Crystal & Case & Theory & Remark & Result \\
\hline
decomposition of the HF adsorbate to F and H adatoms on aluminum-terminated Al₃Ta(110) & - & rev-vdW-DF2 & this method missed its lab check & activation barrier relative to the adsorbed reactant 0.11 eV; E_a,app (from the gas-phase reactant) -0.19 eV \\
surface reaction CHCCHCHCCH_ads → CHCCHCHCC_ads + H_ads on single-crystal Mo(111) & - & RPBE//rev-vdW-DF2 & - & activation barrier relative to the adsorbed reactant 0.56 eV; E_a,app (from the gas-phase reactant) -4.74 eV \\
the reaction Mo(NH2)Cl4* → Mo(HCl)(NH)Cl3* on Mo/N-terminated β-Mo2N(001) & - & RPBE//rev-vdW-DF2 & - & activation barrier relative to the adsorbed reactant 1.66 eV \\
surface reaction BH₂Cl_ads → BHCl_ads + H_ads on single-crystal Ir(111) & - & RPBE//rev-vdW-DF2 & only an estimate, as no saddle converged & activation barrier relative to the adsorbed reactant 0.22 eV; E_a,app (from the gas-phase reactant) -1.01 eV \\
splitting of adsorbed CH₂NH₂ into adsorbed CHNH₂ and one hydrogen adatom on the silicon-terminated (210) face of TiSi (axis lengths b < c < a) & - & r²SCAN+rVV10//rev-vdW-DF2 & the same calculation in rev-vdW-DF2 missed its lab check & activation barrier relative to the adsorbed reactant 0.90 eV \\
surface reaction OBO_ads → BO_ads + O_ads on single-crystal Rh(211) & - & RPBE//rev-vdW-DF2 & the barrier may be too low, as DFT didn't follow the whole path & activation barrier relative to the adsorbed reactant 1.58 eV \\
surface reaction CCHCCCH(C)O_ads → CCHCC_ads + CCHO_ads over Ru(101̄5) & - & optB88-vdW//rev-vdW-DF2 & the same calculation in rev-vdW-DF2 missed its lab check & activation barrier relative to the adsorbed reactant 0.52 eV \\
reaction CH2NH2* → CH2* + NH2* on Mo/Si-terminated tetragonal MoSi2(110) & - & rev-vdW-DF2 & this method missed its lab check & activation barrier relative to the adsorbed reactant 1.19 eV \\
dissociation of Al(acac)I* into Al(acac)* and I* on Al/Ni-terminated NiAl(110) & acac: acetylacetonate & rev-vdW-DF2 & this method missed its lab check; the saddle has no imaginary mode on a rigid slab; an earlier saddle may be higher & activation barrier relative to the adsorbed reactant 0.22 eV \\
CoH(PF₃)₄(ads) → CoH(PF₃)₃(ads) + PF₃(ads) on mixed-terminated (Co/Si) CoSi(100) & - & optB88-vdW//rev-vdW-DF2 & the same calculation in rev-vdW-DF2 missed its lab check; only an estimate, as no saddle converged & activation barrier relative to the adsorbed reactant 0.47 eV; E_a,app (from the gas-phase reactant) -0.48 eV \\
dissociation of adsorbed CHCHCH into adsorbed C₂H₂ and CH on the Si-terminated TaSi₂(101̄2) surface & - & r²SCAN+rVV10//rev-vdW-DF2 & the same calculation in rev-vdW-DF2 missed its lab check; the surface itself rearranges & activation barrier relative to the adsorbed reactant 1.04 eV \\
*CH₃CH₂CH₂CH₃ → *CH₃CH₂CH₂CH₂ + *H on C54-TiSi₂(111) (Si-terminated) & - & rev-vdW-DF2 & this method missed its lab check & activation barrier relative to the adsorbed reactant 1.44 eV; E_a,app (from the gas-phase reactant) 1.07 eV \\